First-principles data

At the r2SCAN with HSE06 band edges level, a gallium-on-calcium antisite (Ga(Ca)) in Ca5Ga6O14 in Cmc21, #36 (8b (0.16 0.4 0.5), allowed μ_i giving the lowest defect E_form) shows a formation energy with the Fermi level at midgap of 0.52 eV.
According to r2SCAN+rVV10 with HSE06 band edges, a cadmium-on-tellurium antisite (Cd(Te)) in Mg3CdTe4 in P-4m2, #115 (at (x, y, z) = (0, 0.5, 0.63), Wyckoff 2g) has an ε(−/2−) − E_v of 2.77 eV and an E_c − ε(−/2−) of 0.01 eV.
At the r2SCAN+rVV10 level, MgWO3(TeO3) in R3 shows a vacuum level difference between the two sides of the monolayer of 3.94 eV, a layer thickness between outermost atomic planes of 2.95 Å, a single-layer strain on separation from the parent crystal of 1.2 %, a bulk interlayer spacing of 5.38 Å and a nearest atom-pair distance across the interlayer gap of 2.81 Å.
According to hybrid DFT (HSE06), the strontium-barium pair (Sr(Hf)–Ba(Hf)) in m-HfO2 (remark: the host may rearrange around Ba_Hf–Sr_Hf(0); shallow levels aren't counted) has a highest stable charge state of 0 e.
According to DFT (r2SCAN), an isolated V solute atom in CaIrZn3 in P4/nmm, #129 (remark: it replaces Zn) has a solution energy at the solubility limit of 1.08 eV, a solute misfit volume of 0.9 Å³ per solute atom and a solute magnetic moment of 1.9 μ_B.
According to r2SCAN with HSE06 band edges, lithium incorporated on the calcium sublattice (Li(Ca)) in CaSc2TiO6 in R3, #146 has an ε(0/−) − E_v of 1.02 eV and an E_c − ε(0/−) of 4.19 eV.
At the hybrid DFT (HSE06) level, carbon incorporated on the arsenic sublattice (C(As)) in Al2AsP in P-4m2, #115 shows an ε(0/−) − E_v of 0.07 eV and an E_c − ε(0/−) of 1.85 eV.
At the r2SCAN with HSE06 band edges level, a lithium interstitial (Li(i)) in LiTa3O8 in C2/c, #15 (remark: further charges may be stable) shows a number of unpaired electrons (q = +1) of 0.00 and a number of unpaired electrons (q = 0) of 1.
At the r2SCAN+rVV10 level, Pm2GeCl2 in R-3m, #166 shows an E_f of -1.95 eV atom⁻¹.
At the r2SCAN+rVV10 level, TaSe3 in P21/m, #11 shows a density of states at the Fermi level with spin-orbit coupling of 0.14 per eV per atom.
According to hybrid DFT (HSE06), Ni on Zn's site in AgZn3GaS5 in P1 (site 1a at 0.01 0.79 0.41) (remark: further charges may be stable) has an ε(0/−) − E_v of 1.93 eV and an E_c − ε(0/−) of 0.92 eV.
According to r2SCAN+rVV10 with HSE06 band edges, Ba vacancy in BaIn2Se4 in Fddd (site 8b at 0.12 0.12 0.62, in the growth that favours it most) has a defect formation energy ΔH_D,q (q = +4, E_F = E_V) of 1.55 eV, a defect formation energy ΔH_D,q (q = +2, E_F = E_V) of 0.85 eV, a defect formation energy ΔH_D,q (q = +1, E_F = E_V) of 2.21 eV, a defect formation energy ΔH_D,q (q = 0, E_F = E_V) of 2.18 eV, a defect formation energy ΔH_D,q (q = -1, E_F = E_V) of 2.93 eV and a defect formation energy ΔH_D,q (q = -2, E_F = E_V) of 3.88 eV.
At the r2SCAN+rVV10 with HSE06 band edges level, fluorine incorporated on the tellurium sublattice (F(Te)) in SnGe7Te8 in R3m, #160 (Wyckoff position 9b at (0.16, 0.84, 0.59)) (remark: further charges may be stable) shows an E_ZPL (electron capture, initial charge -2) of 0.28 eV, a reorganisation energy λ for electron capture by a centre of charge -2 of 0.24 eV, a ⟨ħω⟩ (e⁻ capture, initial q = -2) of 6 meV, a lower limit on the Huang–Rhys factor for electron capture by a center of charge -2 of 36.8 and a classical ΔE_b for nonradiative electron capture at charge -2 of 0.00 eV.
According to r2SCAN+rVV10, Mg2CdCl6 in C2/m, #12 has a theoretical band gap of the monolayer of 5.23 eV and a theoretical monolayer direct band gap of 5.27 eV.
According to r2SCAN+rVV10, ScP2Se6 in R3, #146 has an area-normalized exfoliation energy of 16.6 meV/Å^2, an E_exfol/atom of 64 meV per atom, an E_exf (lower-energy stacking) of 18.0 meV/Å^2 and a single-layer electronic density of states at the Fermi energy of 0.76 per eV per atom.
According to hybrid DFT (HSE06), the vacancy-tungsten pair (V(Zn)–W(In)) in InGaZnO4 in P2/m, #10 (ordered arrangement of the alloy atoms) (remark: shallow levels aren't counted) has a highest stable charge state of 2 e and a lowest charge at which the defect is stable of 0 e.
According to DFT (r2SCAN), a (100)-oriented surface of CoIr3 in C2/m, #12 (terminated by 2 Ir, with CoIr beneath) has a WF of 5.40 eV.
At the DFT (r2SCAN) level, the silicon-oxygen pair (Si(Ga)–O(As)) in zinc blende GaAs in F-43m, #216 shows an ε(2+/0) − E_v of 0.36 eV.
At the hybrid DFT (HSE06) level, the vacancy-nitrogen pair (V(O)–N(O)) in wurtzite ZnO in P63mc, #186 (remark: shallow levels aren't counted) shows a highest stable charge state of 2 e and a lowest charge at which the defect is stable of -1 e.
At the r2SCAN+rVV10 with HSE06 band edges level, aluminum incorporated on the magnesium sublattice (Al(Mg)) in MgCd4Te5 in I-4m2, #119 shows an ε(+/0) − E_v of 1.84 eV and an E_c − ε(+/0) of 0.02 eV.
According to r2SCAN+rVV10 with HSE06 band edges, a zinc vacancy (V(Zn)) in ZnIn2Te3Se in P1, #1 (remark: further charges may be stable) has an emission linewidth at room temperature for electron capture by the -1 charge state of 0.28 eV.
According to hybrid DFT (HSE06), a (11-20)-oriented surface of Mg2InSbO6 in R3, #146 (O-terminated, with O, O and Mg2InSb beneath, from the bulk band edges) has an EA of 4.72 eV.
At the hybrid DFT (HSE06) level, a (001)-oriented surface of Sn2S3 in P21/m, #11 (Sn-terminated, with S beneath, from the bulk band edges) shows an EA of 4.19 eV. When Sn2S3 (Pnma) is measured, the electron affinity is 3.56 eV (single crystal, 300 K, XPS and IPES).
At the r2SCAN+rVV10 level, the (0001) surface of ZrS2 in R-3m (ending in S over Zr, S and S) shows a surface energy per unit area of 0.15 J m-2.
According to hybrid DFT (HSE06), praseodymium incorporated on the cadmium sublattice (Pr(Cd)) in CdGaSbS in R3m, #160 (remark: 4f levels left out) has an ε(+/0) − E_v of 0.90 eV and an E_c − ε(+/0) of 0.01 eV.
According to hybrid DFT (HSE06), the (100) surface of SnB4S7 in Pmn21 (ending in SnS over BS2, from the bulk band edges) has a VBM depth below vacuum of 5.58 eV.
According to DFT (r2SCAN), a (0001)-oriented surface of GeNb3O6 in P63/mcm, #193 (terminated by a half-occupied layer of Ge, with 3 O beneath) has a surface energy per unit area of 0.08 J m-2.
According to DFT (r2SCAN), the titanium-aluminum pair (Ti(Hf)–Al(Hf)) in HfZrO4 in Pc, #7 (ordered arrangement of the alloy atoms) (remark: Al_Hf–Ti_Hf(+1) can rearrange into a lower defect; Al_Hf–Ti_Hf can rearrange into a lower defect; the host may rearrange around Al_Hf–Ti_Hf(+1)) has an ε(+/0) − E_v of 0.01 eV.
At the r2SCAN+rVV10 level, a (010)-oriented surface of CrH16C8O2Br2 in P-1, #2 (terminated by a half-occupied layer of H, with a half-occupied layer of H and HC beneath) shows a shift of the outer H atoms toward the vacuum, relative to the slab midplane of 0.07 Å.
At the r2SCAN with HSE06 band edges level, a sulfur-on-nitrogen antisite (S(N)) in Zn4P6N12S in I-43m, #217 (at the chemical potentials of the host's decomposition phases) shows a formation energy with the Fermi level at midgap of 3.02 eV.
According to DFT (r2SCAN), a (0001)-oriented surface of BaAu5 in P6/mmm, #191 (terminated by a half-occupied layer of Au, with BaAu2 beneath) has a surface energy per unit area of 0.92 J m-2.
According to DFT (r2SCAN), a neutral ruthenium vacancy (V(Ru)) in Zr6Ru7Ga16 in Fm-3m, #225 (Wyckoff position 4a at (0, 0, 0), Ru-rich limit) has an E_f of 0.93 eV.